DFT results

* N vacancy near the interface of SiO2 on Si3N4 (model 2), z = 4.9 Å into a-Si3N4 (z = 0 at interface 2), bonding neighbors: 3 Si: TASK (remark: one site in one model; a metastable level in HSE06; the glass itself may hold the carrier; the carrier is trapped on other atoms nearby; its rebonding leaves an atom further out short of a bond; the same calculation in HSE06 missed its lab check) thermodynamic transition level ε(+2/+1) relative to the valence band maximum of amorphous Si3N4 0.50 eV